DFT results

Within MS0, VHfBr6 (space group No. 162) is found to have a maximum local spin moment of 2.546 Bohr magnetons.

A sheet of CrTlO2Cl2 (space group No. 25) (2 layers) was studied in r²SCAN, where its maximum local spin moment equals 2.919 Bohr magnetons.

MnMg3O4 (space group No. 47) was studied in PBEsol+SOC, where its maximum local spin moment equals 4.318 Bohr magnetons and its largest magnitude of the atomic orbital moment μL equals 0.001 Bohr magnetons.

A neutral Mn vacancy in Yb2MnSe4 (space group Fd-3m) (28-atom cell) was studied in GGA-PBEsol, where its maximum local spin moment equals 3.719 Bohr magnetons.

Within MVS, MnAl3 (space group P42/mnm) is found to have a maximum local spin moment of 1.270 Bohr magnetons.

Within r²SCAN, the (100) surface of NiBa2B2O6 (space group No. 12) (12.3 Å film) is found to have a maximum local spin moment of 1.729 Bohr magnetons.

Within HSE, the point defect Va_Te^{0} in a sheet of ZrTe (36-atom cell) is found to have a maximum local spin moment of 0.233 Bohr magnetons.

The point defect Re_V in zircon-type VScO4 (1 in 8) was studied in GGA-PBEsol (remark: doubtful: two programs disagree under PBEsol), where its maximum local spin moment equals 0.706 Bohr magnetons.

Within r²SCAN, MoMgF6 (space group No. 163) is found to have a maximum local spin moment of 1.289 Bohr magnetons.

A sheet of SnMnS4 (space group No. 10) (1 layer) was studied in rVV10, where its maximum local spin moment equals 2.883 Bohr magnetons.

The (11-20) surface of NiCo2Fe3 (space group No. 156) (6.1 Å film) was studied in HSE (remark: not the ground state), where its maximum local spin moment equals 3.358 Bohr magnetons.

Within LDA, the point defect Va_Ge^{0} (next to 2 Ge and 2 Si) in SiGe (space group No. 115) (64-atom cell) is found to have a maximum local spin moment of 0.000 Bohr magnetons.